Within HISS, the point defect V$_{Ga}^{×}$ (6-fold site) in Mg$_2$Ga$_3$AlO$_8$ (C2/m) (28 atoms per supercell) is found to have a theoretical largest gap near E$_F$ of 2.756 eV, a theoretical E$_{LUMO}$ − E$_{HOMO}$ of 0.000 eV, a net spin magnetization integrated over the cell of 3 μ_B and a maximum atom-resolved spin moment of 0.717 μ_B.